compound & symmetry & system & theory & remark & ΔE_sub [eV] \\
\hline
Cd5Zn2Se3Te4 & P1, No. 1 & Mg atom occupying a Cd lattice site (site 5 of 5), 1 in 10 & r²SCAN+SOC & doubtful: it includes the strain energy of another functional's geometry & -1.2 \\
Zn2TiO4 & P4322, No. 95 & Si atom occupying a Zn lattice site (6-fold site), 1 in 8 & r²SCAN+rVV10 & - & -1.0 \\
AsSe2 & C2/m, No. 12 & Sb atom occupying a Se lattice site (site 3 of 4), 1 in 24 & r²SCAN+D3(BJ)-ATM & - & 0.6 \\
delta-WN & P-6m2 & La substituting for W, 1 in 18 & vdW-DF2 & doubtful: it includes the strain energy of another functional's geometry & -3.3 \\